3C-SiC, B-on-C substitution, 3C polytype, charge 0, spin 1/2, about C1 symmetry, nucleus: Si with 3 C at 1.89 to 1.90 Å and 1 B at 1.92 Å, 1.92 Å from the atom with the most spin by HSE06 hybrid DFT (remark: the isotropic part lacks core polarization) -> ²⁹Si Fermi contact term 21.1 MHz, A_dip(²⁹Si) (A∥ = A_iso + 2A_dip) -0.21 MHz
diamond cubic Si [Fd3̄m], complex formed by a substitutional Zn atom and Fe at an interstitial site, charge -1, spin 3/2, about C3v symmetry, nucleus: Si with 3 Si at 2.34 to 2.37 Å, 1 Zn at 2.42 Å and 1 Fe at 2.65 Å, 2.65 Å from the atom with the most spin, mean of 3 alike by PBEsol on HSE06 geometries (remark: the isotropic part lacks core polarization) -> ²⁹Si Fermi contact term -15.2 MHz, A_dip(²⁹Si) (A∥ = A_iso + 2A_dip) -2.90 MHz
beta-Si3N4 [P63/m], interstitial N, charge 0, spin 1/2, about Cs symmetry, nucleus: Si with 4 N at 1.72 to 1.74 Å, 4.25 Å from the atom with the most spin, mean of 2 alike by HSE06 hybrid DFT (remark: the isotropic part lacks core polarization) -> ²⁹Si Fermi contact term -5.98 MHz, A_dip(²⁹Si) (A∥ = A_iso + 2A_dip) -0.71 MHz
alpha-quartz SiO2 [P3221], C on Si's site next to interstitial H, charge 0, spin 1/2, about C1 symmetry, nucleus: Si with 4 O at 1.60 to 1.61 Å, 2.93 Å from the atom with the most spin by HSE06 hybrid DFT (remark: this charge is never the stable one; the isotropic part lacks core polarization) -> ²⁹Si Fermi contact term -14.4 MHz, A_dip(²⁹Si) (A∥ = A_iso + 2A_dip) -2.28 MHz